DFT results

Crystal & Case & Theory & Remark & Segregation energy from the film's middle (negative if favorable) [eV per Al] \\
\hline
a free-standing (100) film of 6 cation layers cut from polar orthorhombic (Pca21) ZrO2 & polar axis c, 1×2 cell, bare, doped with 1 Al for Zr and 1 F for O per 51 Å² cell, dopants in the second cation layer & PBEsol on r2SCAN+rVV10 geometries & the same calculation in r2SCAN+rVV10 missed its lab check; the doped film is only metastable with the dopants in the middle & -0.657 \\